Calculated properties

Within r²SCAN, SrCaYBiO6 (P222) is found to have a 2p-projected electron count per O site in the occupied bands of 5.1 and an oxygen 2p band centre (filled states only, valence band top at zero) of -1.37 eV.
Within r²SCAN, Zn11In (I41/amd) is found to have an Im ε_inter at ħω = 3 eV of 10 and an Im ε_inter at ħω = 5 eV of 1.7.
Fe3Ni (I4/mmm) was studied in r²SCAN, where its L* (CIELAB colour) equals 81, its CIELAB a* equals -1, its CIELAB b* (+ yellow, − blue) equals 3 and its C* value in CIELAB color space equals 3.
Hf2Co3Ni4 (Fmmm) was studied in r²SCAN, where its Drude plasma frequency equals 2.95 eV, its root-mean-square Fermi velocity equals 2.41 ×10⁵ m/s, its ρ0λ product equals 14.9 ×10⁻¹⁶ Ω m², its minimum plasma frequency equals 2.52 eV, its max. plasma freq. equals 3.29 eV and its best-axis ρλ equals 12.0 ×10⁻¹⁶ Ω m².